With r2SCAN+SOC, we obtain for hexagonal Sc3Hf3MnSb2 (P-62m) a magnetic anisotropy constant of 0.45 MJ/m³ and a magnetic anisotropy energy of 0.56 meV per magnetic atom.
With r2SCAN+SOC, we obtain for tetragonal Sr2MnTiO6 (P4/mmm) a magnetic anisotropy constant of -0.016 MJ/m³ and a magnetic anisotropy energy of -0.011 meV per magnetic atom.
Calculations on tetragonal Fe4Pd15Pt (P4/mmm) with r2SCAN+SOC yield a magnetic anisotropy constant of -0.28 MJ/m³ and a magnetic anisotropy energy of -0.13 meV per magnetic atom.
With r2SCAN+SOC, we obtain for tetragonal NiPdAg (P4/nmm) a magnetic anisotropy constant of -0.39 MJ/m³ and a magnetic anisotropy energy of -0.10 meV per magnetic atom.